rev-vdW-DF2 run on a parallel bilayer of MoSe2 in AbA BcB stacking, at +4% biaxial strain, sites lettered from the bottom, anions in capitals (remark: not checked against measurements; sensitive to the choice of valence shells) finished: interlayer spacing between the facing atomic planes = 3.075 Å